crystal  system  functional  remark  log10 of the relative uptake rate on Mo(110) versus SiO₂ at 150 °C  log10 of the relative uptake rate on Mo(110) versus SiO₂ at 250 °C
bare Mo(110) versus amorphous SiO2 with 4.1 OH per nm²  initial uptake of HfCl4 after the inhibitor (dimethylamino)trimethylsilane (100 Pa; a layer with a one-molecule gap in each cell wherever it stays), precursor at 10 Pa  transition-state theory on optB88-vdW//r2SCAN+rVV10 (no better than guessing on published processes)  r2SCAN+rVV10 missed its lab check on sticking probabilities; first steps on ideal surfaces, not a film's selectivity; one patch of a glass that a learned potential made; the slab has a lower form; this approach missed its lab check on selectivity; uptake on Mo(110) may be too high; uptake on SiO2 may be too high  0.4  1.0